Simulation summary

DFT-PBEsol run on Ti impurity in a Σ7 [-111](321) symmetric tilt boundary of FCC Cu, segregant areal density 1.05 nm^-2 (remark: the same calculation in r2SCAN missed its lab check) finished: ΔE_seg of the lowest-energy segregation site vs. the most stable bulk Cu site (negative = favourable) = -0.58 eV